(100) ordered Ga0.2Al0.8As surface (Imm2), 4.1 Å thick by HSE06@PBE → E_vac − E_VBM 5.99 eV
(100) cubic GeTe surface (Fm-3m), 18.0 Å thick by r²SCAN → E_vac − E_VBM 4.34 eV
(11-20) SnSi2Ge3 surface (P3m1), d_slab = 8.1 Å, hydrogen termination by r²SCAN → E_vac − E_VBM 4.68 eV
(110) MgSnS2 surface (P4/mmm), 5.6 Å thick by GGA-PBE → E_vac − E_VBM 3.94 eV
(010) Ge2SiN4 surface (P2_1/m), 7.6 Å thick by GGA-PBEsol → E_vac − E_VBM 5.92 eV
(11-20) LuF3 surface (P-3m1), 7.7 Å thick by GGA-PBE → E_vac − E_VBM 8.32 eV
CaF2 (Pmc21), (010) surface, 4.2 Å film by r²SCAN → E_vac − E_VBM 9.00 eV; vs lab value: CaF2 (Fm-3m): ionisation energy 11.96 eV (printed as work function, counted from valence band top)
4H-SnS2, two-dimensional (2D) nanosheet, 5 monolayers by r2SCAN+rVV10 (remark: doubtful) → E_vac − E_VBM 6.89 eV; vs lab value: SnS2 (P-3m1): ionisation energy 6.44 eV (single crystal, 300 K, slight surface contamination, possible band bending, XPS)
(11-20) Rb2LiFeF6 surface (P-3m1), 9.1 Å thick by GGA-PBEsol → E_vac − E_VBM 5.72 eV
(110) Ge2Sb2Te5 surface (P-1), 10.1 Å thick by GGA-PBE → E_vac − E_VBM 4.63 eV
Si2N2O, thin film exposing the (110) face, approximately 14 Å thick, with Sb on the outermost N sites by AM05 → E_vac − E_VBM 4.91 eV
(11-20) Ge4Si3C surface (R3m), 3.7 Å thick by r²SCAN → E_vac − E_VBM 5.10 eV
CdSnCl6, neutral Cl-on-Sn antisite in a sheet, 32-atom cell by GGA-PBE → E_vac − E_VBM 7.49 eV
ordered InSe0.5S0.5, two-dimensional (2D) nanosheet, -1.2% in-plane biaxial strain by r2SCAN+rVV10 (remark: doubtful) → E_vac − E_VBM 6.56 eV
(100) ordered Ga0.6Al0.4As surface (Imm2), 6.1 Å thick by PBE0@PBE → E_vac − E_VBM 5.89 eV
AlN (Fm-3m), (001) surface, 10.1 Å film by GGA-PBEsol → E_vac − E_VBM 4.86 eV; vs lab value: AlN (P63mc): ionisation energy 9.5 eV (air-exposed epitaxial film, unchanged after sputter and anneal, synchrotron ARUPS)